HSE06+D3 gives C5H4N2O2 [P2_1/m, #11] (uniaxial strain ε = -2% along [010]) (remark: doubtful) an orientationally averaged effective hole mass (harmonic average) of 6.553 m0. DFT-PBEsol predicts that CoFe [Pnma, #62] (in the unit cell of CoRh) has a calculated bandgap energy of 0.0 eV. When unstrained CoFe (phase not stated) is measured, the band gap is 0 eV (metallic, no gap).